DFT results

a free-standing (101) film of 12 cation layers cut from polar orthorhombic (Pca21) ZrO2, polar axis c, with 1 × (OH⁻ added on the positive face and H⁺ added on the negative face) per 37 Å² cell | r2SCAN+rVV10 (remark: not checked against measurements) | change from the bulk in the spacing between cation layers 1 and 2 (counted from the polarization's positive face) -9.2 % | change from the bulk in the spacing between cation layers 2 and 3 (counted from the polarization's positive face) 0.8 % | change from the bulk in the spacing between cation layers 3 and 4 (counted from the polarization's positive face) 0.4 % | change from the bulk in the spacing between cation layers 4 and 5 (counted from the polarization's positive face) -0.4 % | change from the bulk in the spacing between cation layers 5 and 6 (counted from the polarization's positive face) -0.4 % | change from the bulk in the spacing between cation layers 6 and 7 (counted from the polarization's positive face) 0.0 %
unsupported (100) nanosheet comprising 6 cationic layers of antipolar Pbca-HfO2, Miller indices based on a 10.0 × 5.2 × 5.0 Å unit cell, each surface carrying 1 extra O in peroxide form per 26 Å² cell | r2SCAN+rVV10 (remark: not checked against measurements) | change from the bulk in the spacing between cation layers 1 and 2 (counted from the surface, mean of both faces) 10.9 % | change from the bulk in the spacing between cation layers 2 and 3 (counted from the surface, mean of both faces) -0.3 % | change from the bulk in the spacing between cation layers 3 and 4 (counted from the surface, mean of both faces) 0.4 %
freestanding (001)-oriented Hf0.5Zr0.5O2 thin film 8 cation layers thick, cut from the ferroelectric orthorhombic Pca2_1 phase, c is the polar axis, cation planes alternate between Hf and Zr, top and bottom surfaces each have 2 O replaced by 2 × 2 F per cell (26 Å²), face names follow the as-cut polarization | r2SCAN+rVV10 (remark: not checked against measurements; the film left that phase as it relaxed, and what it became depends on the search) | change from the bulk in the spacing between cation layers 1 and 2 (counted from the polarization's positive face) 11.5 % | change from the bulk in the spacing between cation layers 2 and 3 (counted from the polarization's positive face) -8.2 % | change from the bulk in the spacing between cation layers 3 and 4 (counted from the polarization's positive face) 11.8 % | change from the bulk in the spacing between cation layers 4 and 5 (counted from the polarization's positive face) -8.5 % | change from the bulk in the spacing between cation layers 5 and 6 (counted from the polarization's positive face) 11.9 % | change from the bulk in the spacing between cation layers 6 and 7 (counted from the polarization's positive face) -8.2 %